Formula & Space group & System & Theory & p-projected spin magnetization within the atom's PAW sphere [electrons] \\
\hline
baddeleyite-type hafnium oxide & - & Tc-on-Hf substitution, charge -1, spin 1, about C1 symmetry, nucleus: O with 3 Hf at 2.08 to 2.13 Å, 2.66 Å from the atom with the most spin & DFT-HSE06 & 0.027 \\
monoclinic zirconia & P21/c & defect pair of a C-on-O substitution and a Hf-on-Zr substitution, charge +3, spin 1/2, on the O site with 3 Zr at a mean 2.09 Å, about C1 symmetry, nucleus: O with 3 Zr at 2.14 to 2.20 Å and 1 Hf at 2.30 Å, 2.54 Å from the atom with the most spin & DFT-HSE06 & 0.013 \\
α-alumina & R-3c & defect pair of a Ga-on-Al substitution and a Ga-on-Al substitution, charge +1, spin 1/2, about C1 symmetry, nucleus: O with 2 Al at 1.86 to 1.91 Å and 1 Ga at 2.15 Å, with the most spin & DFT-HSE06 & 0.541 \\